| formula | space group | system | functional | result |
|---|---|---|---|---|
| Na2MgSiO4 | Pc | - | r²SCAN | highest lattice vibrational frequency 996 cm^-1; highest Γ-point LO phonon wavenumber 996 cm^-1; mean vibrational frequency 408 cm^-1; Debye temperature from the first moment of the phonon density of states 783 K; largest phonon band gap 231 cm^-1; ZPE 75.9 meV atom⁻¹ |
| La3Sc5O12 | Ia-3d, No. 230 | - | r²SCAN | first moment of the normalized lanthanum partial phonon density of states 133 cm^-1; first moment of the normalized scandium partial phonon density of states 302 cm^-1; first moment of the normalized oxygen partial phonon density of states 386 cm^-1 |
| Dy2CdS4 | Fd-3m | at 600 K | r²SCAN+rVV10 | median phonon mean free path for heat conduction 57 nm; median phonon group velocity (heat-carrying modes) 2.0 km/s; median lifetime of heat-carrying phonons 33 ps |
| AgInP2Se6 | P-31c | - | r²SCAN | electron-phonon contribution to the band gap temperature coefficient at 300 K (fixed lattice) -0.40 meV/K; fixed-lattice el-ph contribution to ΔE_g(ZPR) -77 meV; phonon-induced band gap shift at 300 K (fixed lattice, including zero-point motion) -162 meV |
| Ga2TeSe2 | Cc, No. 9 | valence-band holes | r²SCAN + spin-orbit coupling | maximum power factor divided by relaxation time at 300 K 4.6 ×10¹⁰ W/(m K² s); maximum power factor divided by relaxation time at 600 K 13 ×10¹⁰ W/(m K² s); maximum power factor divided by relaxation time at 900 K 22 ×10¹⁰ W/(m K² s) |
| Nb2Rh2GaSb | I-42d, No. 122 | valence-band holes | HSE06 + spin-orbit coupling | Seebeck coefficient at 600 K and a carrier concentration of 1e+18 cm⁻³ 592 uV/K; Seebeck coefficient at 600 K and a carrier concentration of 1e+19 cm⁻³ 395 uV/K; Seebeck coefficient at 600 K and a carrier concentration of 1e+20 cm⁻³ 210 uV/K; Seebeck coefficient at 600 K and a carrier concentration of 1e+21 cm⁻³ 91 uV/K |
| LiCrS2 | P-3m1 | at 600 K | r²SCAN | phononic part of the thermal conductivity 4.4 W m-1 K-1; lattice thermal conductivity κ_pure of isotopically pure material 4.5 W m-1 K-1; κ_lat (grain size 100 nm) 3.8 W m-1 K-1; lattice component of thermal diffusivity 1.7 mm²/s; constant-volume heat capacity 2.54 MJ/(m³ K); heat-capacity-weighted anharmonic phonon linewidth as a percentage of frequency 5.9 |
| WMoO4 | Cmmm | at 600 K | r²SCAN+U | frequency at which the normalised accumulated lattice thermal conductivity reaches 50% 94 cm^-1; frequency at which the normalised accumulated lattice thermal conductivity reaches 90% 258 cm^-1 |
| sodium hydroxide | P21/m, No. 11 | - | r²SCAN+rVV10 | theoretical smallest direct band-gap energy E_g,dir 4.23 eV |
| AgMnInTe3 | Cm | - | r²SCAN+rVV10 | vibrational free energy F_vib at T = 50 K 18 meV atom⁻¹; vibrational free energy F_vib at T = 100 K 10 meV atom⁻¹; vibrational free energy F_vib at T = 200 K -20 meV atom⁻¹; vibrational free energy F_vib at T = 298 K -63 meV atom⁻¹; vibrational free energy F_vib at T = 600 K -237 meV atom⁻¹; vibrational free energy F_vib at T = 1000 K -527 meV atom⁻¹ |
| alpha-SrCr2O4 | - | - | r²SCAN+U | averaged Sr self-IFC 134 N/m; averaged Cr self-IFC 363 N/m; averaged O self-IFC 212 N/m |
| Ca3AlAs3 | Pnma, No. 62 | temperature: 300 K | r²SCAN | median group velocity v_g of the heat carriers in the most thermally resistive direction 2.1 km/s; τ_median of heat carriers along the axis of smallest κ 8.7 ps |